Simulation summary

We ran vdW-DF-cx on a neutral platinum monovacancy in Ta6PtSn (Pm-3, #200) (32-atom simulation cell) and found that its mean density of states in a window of roughly ±0.4 eV centred on E_F is 1.087 states/eV per atom.
When carbon-site nitrogen in MgTi2C (R-3m, #166) (1 in every 7 substituted) is calculated with optB88-vdW, the mean density of states in a window of roughly ±0.4 eV centred on E_F is 0.626 states/eV per atom.
We ran DFT-PBEsol on thallium-site silicon in TlTe (C2/c, #15) (1 in every 16 substituted) (remark: doubtful) and found that its mean density of states in a window of roughly ±0.4 eV centred on E_F is 0.218 states/eV per atom.
We ran DFT-PBEsol on Cu7Sn (Fm-3m, #225) (remark: doubtful) and found that its mean density of states in a window of roughly ±0.4 eV centred on E_F is 0.307 states/eV per atom.
We ran r2SCAN+D3(BJ) on HfSnSe2Te2 (P3m1, #156) and found that its mean density of states in a window of roughly ±0.4 eV centred on E_F is 0.166 states/eV per atom.
When titanium-site silver in ZrGa2-type TiAl2 (with 12.5% silver) is calculated with DFT (LDA), the mean density of states in a window of roughly ±0.4 eV centred on E_F is 0.478 states/eV per atom.
We ran DFT-HSE06 on YRuRh2C (Cmmm) and found that its mean density of states in a window of roughly ±0.4 eV centred on E_F is 0.433 states/eV per atom.
When platinum-site silver in SrMg2PtSi (I4mm, #107) (1 in every 5 substituted) is calculated with rMS-RPBEl, the mean density of states in a window of roughly ±0.4 eV centred on E_F is 0.401 states/eV per atom.
When a neutral Ge-on-Si antisite (next to 1 Ge and 3 Sn) in Sn2GeSi (Pm) (24-atom cell) is calculated with DFT-r2SCAN, the mean density of states in a window of roughly ±0.4 eV centred on E_F is 0.064 states/eV per atom.
We ran DFT-r2SCAN on a neutral Cu vacancy in CaCuBN (P4/nmm) (32-atom cell) and found that its mean density of states in a window of roughly ±0.4 eV centred on E_F is 0.270 states/eV per atom.
When a neutral carbon monovacancy (site 4 of 5) in Hf2Zr2MoC5 (R3m, #160) (30-atom simulation cell) is calculated with DFT-HSE06, the mean density of states in a window of roughly ±0.4 eV centred on E_F is 0.170 states/eV per atom.
We ran LAK on ScIrSn (P4/nmm, #129) and found that its mean density of states in a window of roughly ±0.4 eV centred on E_F is 0.296 states/eV per atom.
We ran DFT-PBEsol on sulfur-site chlorine (6-fold site) in Ta3S4 (P6_3/m, #176) (1 in every 16 substituted) and found that its mean density of states in a window of roughly ±0.4 eV centred on E_F is 0.349 states/eV per atom.
When a neutral O vacancy (4-fold site) in FeB2O4 (C2/c) (28-atom cell) is calculated with DFT-PBEsol (remark: not the ground state), the mean density of states in a window of roughly ±0.4 eV centred on E_F is 0.164 states/eV per atom, the spin polarization near E_F is -92.32 %, the total magnetic moment per cell is 14 μB and the largest on-site spin moment is 3.371 μB.
We ran TASK on MgIn4Ga4 (I4/mmm) and found that its mean density of states in a window of roughly ±0.4 eV centred on E_F is 0.359 states/eV per atom.
When nitrogen-site oxygen in TiZrCN (R3m, #160) (1 in every 7 substituted) is calculated with TM, the mean density of states in a window of roughly ±0.4 eV centred on E_F is 0.304 states/eV per atom.
When aluminum-site mercury (site 1 of 5) in TiAl3 (I4/mmm, #139) (with 8.33% mercury) is calculated with HISS, the mean density of states in a window of roughly ±0.4 eV centred on E_F is 0.316 states/eV per atom.
We ran DFT-HSE06 on a lutetium substitutional in alpha-Sn (Fd-3m, #227) (with 6.25% lutetium) and found that its mean density of states in a window of roughly ±0.4 eV centred on E_F is 0.317 states/eV per atom.
When magnesium-site calcium (site 1 of 2) in Mg3WPt12 (P4/mmm, #123) (1 in every 6 substituted) is calculated with N12, the mean density of states in a window of roughly ±0.4 eV centred on E_F is 0.693 states/eV per atom.
When BaSr3Pd (Pm-3m, #221) is calculated with DFT-PBEsol, the mean density of states in a window of roughly ±0.4 eV centred on E_F is 0.869 states/eV per atom.
When a neutral gallium interstitial in Ti3GaC (Pm-3m, #221) (40-atom simulation cell) is calculated with DFT-PBEsol, the mean density of states in a window of roughly ±0.4 eV centred on E_F is 0.735 states/eV per atom.
We ran DFT (LDA) on neutral hydrogen at an interstitial site in Mo12Ir2PtAl (Pmm2, #25) (32-atom simulation cell) and found that its mean density of states in a window of roughly ±0.4 eV centred on E_F is 0.846 states/eV per atom.
When Ti2V10CrMo3 (Pmmm) is calculated with DFT-PBEsol, the mean density of states in a window of roughly ±0.4 eV centred on E_F is 1.409 states/eV per atom, the shear modulus (VRH average) is 41.28 GPa, the polycrystalline Young's modulus (Hill) is 116.0 GPa, the highest zone-center phonon frequency of the computed cell is 293.3 cm⁻¹, the ΔE_mix vs. I4/mmm TiV5Mo2 and I4/mmm TiV5Cr2 is 2.106 meV atom⁻¹ and the Poisson's ratio (Voigt–Reuss–Hill average) is 0.405.
When NiSi2 (Fm-3m) is calculated with SCAN, the mean density of states in a window of roughly ±0.4 eV centred on E_F is 0.278 states/eV per atom.